Computed values

Sc2Ni2Ga (space group Cmmm) by DFT (r2SCAN) → absorption of a small sphere in water (400 to 700 nm) 17 μm²/μm³, absorption of a small sphere in water (700 to 1350 nm) 5.4 μm²/μm³
Pd7InSb2P2 (space group I4/mmm) by DFT (r2SCAN) → absorption of a small sphere in water (400 to 700 nm) 16 μm²/μm³, absorption of a small sphere in water (700 to 1350 nm) 3.1 μm²/μm³
Cs3AgPb2Br9 (space group P-3m1) by r2SCAN+rVV10 → absorption of a small sphere in water (400 to 700 nm) 3.1 μm²/μm³, absorption of a small sphere in water (700 to 1350 nm) 9.4 μm²/μm³
CuZnGa (space group Pnma) by DFT (r2SCAN) → absorption of a small sphere in water (400 to 700 nm) 12 μm²/μm³, absorption of a small sphere in water (700 to 1350 nm) 3.1 μm²/μm³
MnTiN2 (space group I41/amd) by DFT (r2SCAN) → absorption of a small sphere in water (400 to 700 nm) 24 μm²/μm³, absorption of a small sphere in water (700 to 1350 nm) 9.6 μm²/μm³
Zn2Ga (space group Cmcm) by DFT (r2SCAN) → absorption of a small sphere in water (400 to 700 nm) 3.3 μm²/μm³, absorption of a small sphere in water (700 to 1350 nm) 1.9 μm²/μm³
Sc6SnAs2S3 (space group C2/m) by DFT (r2SCAN) → absorption of a small sphere in water (400 to 700 nm) 18 μm²/μm³, absorption of a small sphere in water (700 to 1350 nm) 11 μm²/μm³
TiNiP2 (space group Pnma) by DFT (r2SCAN) → absorption of a small sphere in water (400 to 700 nm) 13 μm²/μm³, absorption of a small sphere in water (700 to 1350 nm) 5.1 μm²/μm³
LaSc2O2N (space group P-3m1) by DFT (r2SCAN) → absorption of a small sphere in water (400 to 700 nm) 45 μm²/μm³, absorption of a small sphere in water (700 to 1350 nm) 5.6 μm²/μm³
Heusler MgNi2In (space group Fm-3m) by DFT (r2SCAN) → absorption of a small sphere in water (400 to 700 nm) 21 μm²/μm³, absorption of a small sphere in water (700 to 1350 nm) 7.8 μm²/μm³
YPdCu2Ga4 (space group R-3m) by DFT (r2SCAN) → absorption of a small sphere in water (400 to 700 nm) 14 μm²/μm³, absorption of a small sphere in water (700 to 1350 nm) 6.7 μm²/μm³
YGa4 (space group P21/m) by DFT (r2SCAN) → absorption of a small sphere in water (400 to 700 nm) 9.7 μm²/μm³, absorption of a small sphere in water (700 to 1350 nm) 3.4 μm²/μm³
PdPt3In (space group Pnma) by DFT (r2SCAN) → absorption of a small sphere in water (400 to 700 nm) 15 μm²/μm³, absorption of a small sphere in water (700 to 1350 nm) 3.8 μm²/μm³
SrRu2Ga3 (space group Cmcm) by DFT (r2SCAN) → absorption of a small sphere in water (400 to 700 nm) 28 μm²/μm³, absorption of a small sphere in water (700 to 1350 nm) 6.0 μm²/μm³
Ba2Ag4InGa3 (space group P-4m2) by DFT (r2SCAN) → absorption of a small sphere in water (400 to 700 nm) 29 μm²/μm³, absorption of a small sphere in water (700 to 1350 nm) 4.5 μm²/μm³
Ca4CoSn8 (space group Pmm2) by DFT (r2SCAN) → absorption of a small sphere in water (400 to 700 nm) 19 μm²/μm³, absorption of a small sphere in water (700 to 1350 nm) 3.9 μm²/μm³